Calculated properties

Ga5As4Sb (space group R3m), at 6 GPa
functional: GFN1-xTB (tight binding)
V/N: 23.0 Å^3/atom